First-principles data

Task: estimate the r2SCAN result for NiAl (CsCl prototype), Σ3 (112)[11̄0] symmetric tilt grain boundary, Zn on Ni site (one solute per 0.80 nm² of boundary area) (remark: not checked against measurements).
Answer: segregation energy from a substitutional site in bulk NiAl (negative if bound) (most stable site) -0.34 eV